Computed values

When Y_Ta (site 3 of 3) in 4H(a)-TaSe2 (6.25% Y) is calculated with HSE06+D3(BJ) (remark: doubtful: the cells may differ in a second way, such as a distortion that only some of them made, so their differences needn't come from the stated change), the density of states within about 0.4 eV of the Fermi level is 0.398 states/eV per atom.
When neutral V_Mn in CoMnB2 in Pmc21 (32-atom cell) is calculated with r²SCAN, the density of states within about 0.4 eV of the Fermi level is 0.490 states/eV per atom, the spin polarisation near the Fermi level is -34.33 %, the net spin moment of the cell is 15.59 μB and the largest spin moment on one atom is 2.393 μB.
When In_Sb in Nb2TiSb in P42/mmc (1 in 8) is calculated with HSE06, the density of states within about 0.4 eV of the Fermi level is 0.823 states/eV per atom.
When the (10-10) face of AlCu2IrSc4 in R-3m (4.0 Å film) is calculated with r²SCAN, the density of states within about 0.2 eV of the Fermi level is 0.979 states/eV per atom.